PBEsol+SOC run on Ba2LaRuO6 in R-3, Zn_Ru, 1-in-4 replacement (remark: not the ground state) finished: largest on-site spin moment = 1.642 μ_B, max. abs. orbital moment on a single atom = 0.075 μ_B
r2SCAN meta-GGA run on (100)-oriented Ga6PAs5 surface in C2, 6.0 Å thick finished: ionization potential (IP) = 5.36 eV
HSE06 hybrid DFT run on Cu2ZnGeS3Te in Cm finished: calculated max. energy gap near EF = 1.214 eV, calculated E_LUMO − E_HOMO = 1.214 eV
r2SCAN meta-GGA run on (100)-oriented CaMgSi2P4 surface in I-4, 12.6 Å thick finished: calculated minimum direct energy gap = 1.141 eV
r2SCAN+D3(BJ) run on (100)-oriented SrRh2SiAs surface in I4mm, 8.2 Å thick finished: electron work function = 3.93 eV
r2SCAN meta-GGA run on CoC4N6 in Pnnm, S_N (next to 1 C), 1-in-24 replacement finished: lattice parameter a = 6.782 angstrom, cell length b = 6.783 angstrom, cell parameter along the c axis = 7.143 angstrom, d_avg (doped site to nearest atom) = 1.548 angstrom, per-atom volume change ΔV/V0 = 1.933 %
vdW-DF2 run on LaHBr2 in P63/mmc finished: E_f = -1.94 eV per atom
DFT-LDA run on Fe2NiTe2 in Ibam, nanosheet, 1 ML finished: mean density of states in a window of roughly ±0.2 eV centred on EF = 1.010 states/eV per atom, spin polarization near the Fermi level = -26.10 %, largest on-site spin moment = 2.564 μ_B